Within AMSET without the carriers' screening of phonons (r2SCAN's bands fitted to HSE06's, with spin-orbit coupling), monoclinic Zn$_{2}$Si$_{2}$AsP$_{3}$ (space group C2) is found to have a μ$_{h}$ (p = 10¹⁹ cm⁻³, 600 K, AMSET) of 57 cm² V⁻¹ s⁻¹.

chalcopyrite ZnGeP$_{2}$ was studied in AMSET without the carriers' screening of phonons (r2SCAN's bands fitted to HSE06's, with spin-orbit coupling), where its μ$_{h}$ (p = 10¹⁹ cm⁻³, 600 K, AMSET) equals 70 cm² V⁻¹ s⁻¹.

monoclinic Sn$_{2}$SiTe$_{6}$ (space group C2/c) was studied in AMSET without the carriers' screening of phonons (r2SCAN's bands fitted to HSE06's, with spin-orbit coupling), where its μ$_{h}$ (p = 10¹⁹ cm⁻³, 600 K, AMSET) equals 11 cm² V⁻¹ s⁻¹.

tetragonal SnGa$_{4}$Sb$_{2}$Se (space group I-42m) was studied in AMSET without the carriers' screening of phonons (r2SCAN's bands fitted to HSE06's, with spin-orbit coupling), where its μ$_{h}$ (p = 10¹⁹ cm⁻³, 600 K, AMSET) equals 82 cm² V⁻¹ s⁻¹.

tetragonal Zn$_{2}$GeSiAs$_{4}$ (space group I-4) was studied in AMSET without the carriers' screening of phonons (r2SCAN's bands fitted to HSE06's, with spin-orbit coupling), where its μ$_{h}$ (p = 10¹⁹ cm⁻³, 600 K, AMSET) equals 88 cm² V⁻¹ s⁻¹.